Within DFT-r2SCAN, Ga3Ir4MgY2 (No. 115) is found to have a bulk modulus of 139 GPa.
Within DFT-r2SCAN, Mg2PdSn (No. 194) is found to have a width of hyperbolic range of 0.21 eV and a mean interband ε2 from 800 to 2500 nm of 18.